DFT results

CdI2-type palladium ditelluride (10-10), t_film = 17.7 Å | GGA-PBE | E_surf: 0.4 J m⁻²
tetragonal HfTiN2 (space group P4/mmm, tetragonal), neutral titanium-on-hafnium antisite, cell size N_atoms = 32 | r²SCAN | DOS near EF (about ±0.4 eV): 0.373 states/eV per atom
monoclinic diarsenic triselenide, two-dimensional structure, 2L | PBE0@PBE | calculated band gap: 3.0 eV [expt.: bulk As2Se3 (P21/c): band gap 2.1 eV (crystalline)]
trigonal Al2AsSb (11-20) (space group P3m1, trigonal), t_film = 8.4 Å | HSEsol | calculated band gap: 1.9 eV